Simulation summary

rutile TiO2 with 1 Sc for Ti and 1 P for Ti in 16 formula units (lowest arrangement found, stress-free, space group Fmmm, the ideal rutile cell's axes a ≤ b, single domain at 0 K and fixed strain) was studied in LDA (remark: the same calculation in r2SCAN+rVV10 missed its lab check; functionals disagree on whether it's polar; undoped rutile TiO2 comes out much too soft), where its dielectric constant along c between fields of ±1 MV/cm equals 213, its induced polarization along c at 1 MV/cm equals 18.79 μC/cm² and its stored energy density at 1 MV/cm along the c axis equals 7.78 J/cm³.
perovskite PbTiO3 with 6 Zr for Ti in 8 formula units (one quasi-random cell, stress-free, space group Cc, pseudocubic axes a ≤ b ≤ c, single domain at 0 K and fixed strain) was studied in LDA (remark: not checked against measurements; the cell is polar, so this may be a frozen ferroelectric's response), where its differential permittivity along b averaged over fields from −1 to +1 MV/cm equals 102, its induced polarisation along the b axis at 1 MV/cm, in the stiffer sense equals 7.18 μC/cm², its stored energy density at 1 MV/cm along the b axis for the stiffer field polarity equals 3.43 J/cm³, its ΔPb from 0 to 1 MV/cm (E ∥ b, softer sense) equals 10.68 μC/cm² and its Wst (1 MV/cm, E ∥ b, softer sense) equals 5.83 J/cm³.
Within LDA, (In, Sb) co-doped anatase TiO2 (1 In_Ti + 1 Sb_Ti in 16 f.u.) (lowest-energy arrangement found, σ = 0, space group Pm, anatase reference axes with a ≤ b, monodomain at 0 K, constant strain) (remark: the same calculation in r2SCAN+rVV10 missed its lab check; functionals disagree on whether it's polar; the cell is polar, so this may be a frozen ferroelectric's response) is found to have a dielectric constant along a between fields of ±1 MV/cm of 65.1, a polarization change ΔP along a under an applied field of 1 MV/cm of 5.67 μC/cm² and an a-axis stored energy density U at 1 MV/cm of 2.39 J/cm³.
Within LDA, the 8-formula-unit perovskite BaZrO3 cell containing 2 Bi in place of Ba and 1 vacant Ba site (minimum-energy arrangement found, unstressed, SG P4mm, axes of the pseudocubic cell labeled a ≤ b ≤ c, single domain, T = 0 K, fixed strain) (remark: not checked against measurements) is found to have a differential permittivity along b averaged over fields from −1 to +1 MV/cm of 30.4, an induced polarization ΔP along b at E = 1 MV/cm of 2.61 μC/cm² and a volumetric capacitive energy density at 1 MV cm⁻¹ along b of 1.29 J/cm³.
Within PBEsol, the 8-formula-unit perovskite SrHfO3 cell containing 2 Bi in place of Sr and 1 vacant Sr site (0 K clamped monodomain response, lowest-energy atomic arrangement found, zero-stress geometry in Pm, axes apc ≤ bpc ≤ cpc) (remark: not checked against measurements; the cell is polar, so this may be a frozen ferroelectric's response) is found to have a dielectric constant along a between fields of ±1 MV/cm of 43.9, a polarization change ΔP along a under an applied field of 1 MV/cm of 3.80 μC/cm² and an a-axis stored energy density U at 1 MV/cm of 1.91 J/cm³.
Within r2SCAN+rVV10 with PBEsol's Born charges and ε∞, Sn-doped SrZrO3 perovskite (4 Sn replacing Zr per 8 f.u.) (one stress-free quasi-random supercell, space group: P-1, pseudocubic axes: a ≤ b ≤ c, single domain, temperature: 0 K, strain: fixed) (remark: not checked against measurements) is found to have a dielectric constant along a between fields of ±1 MV/cm of 23.0, a polarization change ΔP along a under an applied field of 1 MV/cm of 1.94 μC/cm² and an a-axis stored energy density U at 1 MV/cm of 0.96 J/cm³.
the Ruddlesden-Popper phase Ba4Ti3O10 ((001) film at -2% biaxial strain, space group Fmm2, the ideal Ruddlesden-Popper cell's axes a ≤ b, single domain at 0 K and fixed strain) was studied in PBEsol (remark: the same calculation in r2SCAN+rVV10 missed its lab check; functionals disagree on whether it's polar; the soft mode is very sensitive to the pseudopotentials; the cell is polar, so this may be a frozen ferroelectric's response), where its through-thickness large-signal dielectric constant κ for a ±1 MV/cm field swing equals 60.5, its field-induced polarization perpendicular to the film at 1 MV/cm equals 5.27 μC/cm² and its energy density ∫E dP on charging to 1 MV/cm along the surface normal equals 2.62 J/cm³.
Ba-doped SrTiO3 perovskite (4 Ba replacing Sr per 8 f.u.) (one quasi-random cell, (111) film at 0% biaxial strain, space group Cc, pseudocubic axes a ≤ b ≤ c, single domain at 0 K and fixed strain) was studied in r2SCAN+rVV10 with PBEsol's Born charges and ε∞ (remark: this method missed its lab check; for one orientation of the dopants; seems to include a switch that may be irreversible; the cell is polar, so this may be a frozen ferroelectric's response; omits the quantum motion that keeps real SrTiO3 non-polar), where its through-thickness large-signal dielectric constant κ for a ±1 MV/cm field swing equals 393, its through-thickness polarization induced by a 1 MV/cm field (polarity with the weaker response) equals 24.24 μC/cm² and its energy-storage density W at 1 MV/cm normal to the film in the stiffer sense equals 3.48 J/cm³.
the Ruddlesden-Popper phase Ba4Zr3O10 ((001) film at 0% biaxial strain, space group Cmce, the ideal Ruddlesden-Popper cell's axes a ≤ b, single domain at 0 K and fixed strain) was studied in PBEsol (remark: not checked against measurements; its symmetry isn't settled), where its through-thickness large-signal dielectric constant κ for a ±1 MV/cm field swing equals 30.2, its field-induced polarization perpendicular to the film at 1 MV/cm equals 2.59 μC/cm² and its energy density ∫E dP on charging to 1 MV/cm along the surface normal equals 1.29 J/cm³.